Calculated properties

Calculations on a Ga atom (bonded to 4 O; 3.72 Å from the defect) at an O vacancy (charge +2; the missing O was bonded to 3 In; nearest metals In at 2.2 Å, In at 2.3 Å, In at 2.4 Å, Zn at 2.8 Å and Ga at 3.4 Å) in InGaZnO₄ (amorphous, quench rate = 3 K/ps) with HSE06 on r2SCAN geometries (remark: such values missed their lab check; a learned potential made the glass; includes a lasting rearrangement of the glass) yield a ⁷¹Ga C_Q of -23.2 MHz.